Crystal, Space group, System, Theory, Remark, Result
Rh4Zn3Sb, I4/mmm, "(100) surface, 4.3 Å film", DFT-PBEsol, -, density of states within about 0.2 eV of the Fermi energy 0.803 states/eV per atom
BaMgAu2(11-20) slab, R-3m, 14.1 Å thick film, DFT-PBEsol, -, density of states within about 0.2 eV of the Fermi energy 0.530 states/eV per atom
Au2SnSb, R-3m, -, SOGGA, -, density of states within about 0.2 eV of the Fermi energy 0.472 states/eV per atom; mean carrier speed at the Fermi energy 9.987 10⁵ m/s
SrMg2PtGa(100) slab, I4mm, 4.4 Å thick film, DFT-PBEsol, doubtful, density of states within about 0.2 eV of the Fermi energy 0.581 states/eV per atom
FePt3Ni4, Immm, -, mBEEF, -, density of states within about 0.2 eV of the Fermi energy 0.799 states/eV per atom; spin polarisation in the vicinity of the Fermi level -70.72 %; maximum spin magnetic moment on a single atom 3.374 μB
Nb2Cu(101) slab, I4/mcm, 13.3 Å thick film, hybrid DFT (HSE06), -, density of states within about 0.2 eV of the Fermi energy 0.806 states/eV per atom
Ca2MgPt2(100) slab, Immm, 4.3 Å thick film, DFT (r2SCAN), doubtful, density of states within about 0.2 eV of the Fermi energy 0.468 states/eV per atom
Fe7Co(110) slab, Fmmm, 7.9 Å thick film, DFT-PBEsol, doubtful, density of states within about 0.2 eV of the Fermi energy 1.424 states/eV per atom; spin polarisation in the vicinity of the Fermi level 4.23 %; maximum spin magnetic moment on a single atom 2.039 μB